Calculated properties

KScMo3O8 in P63mc was studied in r2SCAN+U, where its volume equals 15.8 Å³/atom.
TiWC2(10-13) in P63/mmc was studied in r2SCAN meta-GGA, where its surface energy equals 2.88 J/m2.
Ag2ZnSnTe4 in I-4 was studied in r2SCAN+rVV10, where its magnetic moment equals 0.00 μB/atom.
Lu5CN4 in I4/mmm was studied in r2SCAN meta-GGA, where its formation energy equals -1.69 eV/atom.
Within HSE06, on the structure from r2SCAN+U, of the electrons alone, at long wavelengths, CoTiTa2O8 in Immm is found to have a refractive index of 2.271 and a birefringence of 0.329.
Ba8AgP5 in I-4 was studied in r2SCAN+rVV10, where its volume equals 33.5 Å³/atom.
ZnGa2HfN4 in Pmn21 was studied in r2SCAN meta-GGA, where its shear modulus equals 74 GPa and its Young's modulus equals 194 GPa.
Mg2Cd2Te3Se in C2 was studied in r2SCAN+rVV10, where its volume equals 32.1 Å³/atom.
Within ensemble Monte Carlo (on r2SCAN's valleys corrected by HSE06), Zn3SeS2 in Cmc21 (bands: hse06, direction: fastest, kelvin: 300, field: 100, length: 50) is found to have a maximum drift velocity of electrons of 1.86 10⁷ cm/s, a field at which electrons reach 90% of their maximum velocity of 40 kV/cm, a field at the electrons' peak velocity of 52 kV/cm, a fall of the electrons' velocity between the field of its maximum and twice that field of 32 %, a drift velocity of electrons at 100 kV/cm of 1.28 10⁷ cm/s and a mean energy of electrons at 100 kV/cm of 0.885 eV.
Cs6GaO3 in Immm (wavelength: 555, thickness: 200) was studied in r2SCAN, for the best-conducting or the mean polarisation, where its energy of the lowest plasmon for the best-conducting or the mean polarisation equals 1.71 eV.
Within r2SCAN meta-GGA, Ga2Ge2S7(110) in Cmc21 is found to have a surface energy of 0.18 J/m2.
Within AMSET without the carriers' screening of phonons (r2SCAN's bands fitted to HSE06's, with spin-orbit coupling), Cd2ZnAsI3 in Pm is found to have a mobility of electrons at 600 K by AMSET of 48 cm²/(V s), a peak power factor with electrons at 600 K by AMSET of 2.4 μW/(cm K²), a Seebeck coefficient with 10¹⁹ electrons per cm³ at 600 K by AMSET of -183 μV/K, a peak figure of merit with electrons at 600 K for an assumed lattice of 0.13, a mobility of electrons at 600 K by AMSET along the second-best axis of 47 cm²/(V s) and a rate at which polar phonons scatter electrons in the pure crystal at 600 K of 182.2 per ps.
Within r2SCAN meta-GGA, Os4BeB7 in P63mc (no spin) is found to have a volume of 9.2 Å³/atom.
Within r2SCAN, from the optical spectrum, Tb8P2Se7 in P-31m is found to have a plasma energy of the free electrons of 3.62 eV.
Experiment gives SnSe (phase not stated) a band gap of 0.9 eV (indirect, bulk). beta-SnSe in Cmcm was studied in rev-vdW-DF2, where its calculated band gap equals 0.22 eV.
Zr2B2N in P-6m2 was studied in r2SCAN meta-GGA, where its shear modulus equals 181 GPa and its Young's modulus equals 434 GPa.
Within r2SCAN meta-GGA, AcZrNbO6 in P-31c (remark: without LO-TO splitting) is found to have a highest zone-center phonon of 717 cm-1.
Sc2TaC3 in Immm was studied in r2SCAN, with independent particles, where its film's extinction coefficient k at 193 nm equals 1.94, its film's refractive index n at 193 nm equals 2.09 and its thickness for an optical density of 3 at 193 nm equals 54 nm.
Zn2Si2SbAs3 in C2 was studied in derived from AMSET without the carriers' screening of phonons (r2SCAN's bands fitted to HSE06's, with spin-orbit coupling), and from the phonons' Boltzmann equation (r2SCAN), where its peak figure of merit with holes at 600 K for the lattice scaled from 300 K equals 0.24.
Within r2SCAN with spin-orbit coupling, CsHgSb in I4/mmm is found to have a spin splitting at the valence edge in r2SCAN of 0.000 meV, a linear coefficient of the valence edge's spin splitting in r2SCAN of 0.00 eV Å, a share of Rashba's pattern in the valence edge's spins in r2SCAN of 0.00 %, a spin splitting at the conduction edge in r2SCAN of 0.000 meV and a linear coefficient of the conduction edge's spin splitting in r2SCAN of 0.00 eV Å.
Within r2SCAN, for the best-conducting or the mean polarisation, VRu2Rh8Ir in I4/mmm is found to have an energy of the lowest plasmon for the best-conducting or the mean polarisation of 9.46 eV.
Within AMSET (on r2SCAN's bands), MoO3 in P2/c (wavelength: 355, thickness: 2000, diameter: 50, bias: 3, gap: HSE06, bands: semilocal) is found to have a mobility of electrons in the photodiode of 25.7 cm²/(V s) and a mobility of holes in the photodiode of 2.9 cm²/(V s).
The (101) surface of Tc5BeSi2 in I4/mcm was studied in r2SCAN meta-GGA, where its work function equals 4.75 eV.
Li2HfWN4 in Pc was studied in r2SCAN meta-GGA, where its bulk modulus equals 102 GPa.